When the Mössbauer signal from 193Ir nuclei in Sr2Ir4Ge3Sb [P-4m2, tetragonal] is calculated with r²SCAN, the average isomer shift relative to Ir metal is -0.03 mm/s.

When the Mössbauer signal from 193Ir nuclei in Bi2CuIrO6 [P-1, triclinic] is calculated with r²SCAN, the average isomer shift relative to Ir metal is -0.98 mm/s.

We ran r²SCAN on the 193Ir Mössbauer spectrum of Rh2Ir3S8 [C2/m] and found that its average isomer shift relative to Ir metal is -0.40 mm/s.

When the Mössbauer signal from 193Ir nuclei in TiTa3Ir4 [P4/mmm, tetragonal] is calculated with r²SCAN, the average isomer shift relative to Ir metal is 1.01 mm/s.

We ran r²SCAN on the 193Ir Mössbauer spectrum of Co2Rh3Ir4 [C2/m] and found that its average isomer shift relative to Ir metal is 0.49 mm/s.

We ran r²SCAN on the 193Ir Mössbauer spectrum of NiRh2Ir9 [P4/mmm] and found that its average isomer shift relative to Ir metal is 0.26 mm/s.

When the Mössbauer signal from 193Ir nuclei in FeIr4Al5 [P4/mmm, tetragonal] is calculated with r²SCAN, the average isomer shift relative to Ir metal is -0.38 mm/s.

We ran r²SCAN on the Mössbauer signal from 193Ir nuclei in Sc3MnIr4 [P4/mmm, tetragonal] and found that its average isomer shift relative to Ir metal is 0.79 mm/s.

We ran r²SCAN on the 193Ir Mössbauer spectrum of Ce2FeIr3Si4 [P-4m2] and found that its average isomer shift relative to Ir metal is 0.21 mm/s.

When the 193Ir Mössbauer spectrum of Nb2RhIr9 [P4/mmm] is calculated with r²SCAN, the average isomer shift relative to Ir metal is 0.46 mm/s.

We ran r²SCAN on the 193Ir Mössbauer spectrum of HfTi4Ir5 [P4/mmm] and found that its average isomer shift relative to Ir metal is 1.23 mm/s.

When the Mössbauer signal from 193Ir nuclei in Ca2MgIr4Sn3 [P-4m2, tetragonal] is calculated with r²SCAN, the average isomer shift relative to Ir metal is -0.04 mm/s.

When the 193Ir Mössbauer spectrum of Ti4NbIr5 [P4/mmm] is calculated with r²SCAN, the average isomer shift relative to Ir metal is 1.27 mm/s.

When the Mössbauer signal from 193Ir nuclei in ordered LaIr2Sn0.5Ge1.5 [P-4m2, tetragonal] is calculated with r²SCAN, the average isomer shift relative to Ir metal is 0.03 mm/s.

We ran r²SCAN on the Mössbauer signal from 193Ir nuclei in ZrIr5 [Cmmm, orthorhombic] and found that its average isomer shift relative to Ir metal is 0.34 mm/s.

We ran r²SCAN on the Mössbauer signal from 193Ir nuclei in Ir3InAl2 [P4/mmm, tetragonal] and found that its average isomer shift relative to Ir metal is -0.72 mm/s.

We ran r²SCAN on the Mössbauer signal from 193Ir nuclei in Ir3Au2In8 [Cmmm, orthorhombic] and found that its average isomer shift relative to Ir metal is -1.08 mm/s.

When the Mössbauer signal from 193Ir nuclei in La4Ir3 [C2/m, monoclinic] is calculated with r²SCAN, the average isomer shift relative to Ir metal is 2.76 mm/s.

When the Mössbauer signal from 193Ir nuclei in Cr3Ir5 [I4/mmm, tetragonal] is calculated with r²SCAN, the average isomer shift relative to Ir metal is 0.86 mm/s.

When the Mössbauer signal from 193Ir nuclei in La2Ir3Ga5 [Ibam, orthorhombic] is calculated with r²SCAN, the average isomer shift relative to Ir metal is 0.10 mm/s.

We ran r²SCAN on the Mössbauer signal from 193Ir nuclei in Ir3Si2 [P-3m1, trigonal] and found that its average isomer shift relative to Ir metal is -0.46 mm/s.

When the 193Ir Mössbauer spectrum of Sc3Ir4Al [Pmmm] is calculated with r²SCAN, the average isomer shift relative to Ir metal is 0.57 mm/s.

When the 193Ir Mössbauer spectrum of La2MnIr4Ge3 [P-4m2] is calculated with r²SCAN, the average isomer shift relative to Ir metal is 0.30 mm/s.

We ran r²SCAN on the Mössbauer signal from 193Ir nuclei in Ba2SnIr3O12 [C2, monoclinic] and found that its average isomer shift relative to Ir metal is 0.34 mm/s.

We ran r²SCAN on the Mössbauer signal from 193Ir nuclei in NiRuIr6 [P4/mmm, tetragonal] and found that its average isomer shift relative to Ir metal is 0.38 mm/s.

We ran r²SCAN on the Mössbauer signal from 193Ir nuclei in Y2Ir3CuGe4 [P-4m2, tetragonal] and found that its average isomer shift relative to Ir metal is 0.56 mm/s.

When the Mössbauer signal from 193Ir nuclei in SrIr2Sb2 [P2_1/m, monoclinic] is calculated with r²SCAN, the average isomer shift relative to Ir metal is -0.32 mm/s.

When the 193Ir Mössbauer spectrum of La6RhIr2Pt [R3] is calculated with r²SCAN, the average isomer shift relative to Ir metal is 3.48 mm/s.

We ran r²SCAN on the Mössbauer signal from 193Ir nuclei in Sc2Ir5P2 [P4/mmm, tetragonal] and found that its average isomer shift relative to Ir metal is -0.03 mm/s.

We ran r²SCAN on the Mössbauer signal from 193Ir nuclei in LaIr2SnP [P4/nmm, tetragonal] and found that its average isomer shift relative to Ir metal is -0.21 mm/s.

We ran r²SCAN on the Mössbauer signal from 193Ir nuclei in CaIr2Ge4 [Pnma, orthorhombic] and found that its average isomer shift relative to Ir metal is 0.28 mm/s.

We ran r²SCAN on the Mössbauer signal from 193Ir nuclei in Sr2Ir3PtAs4 [P-4m2, tetragonal] and found that its average isomer shift relative to Ir metal is -0.23 mm/s.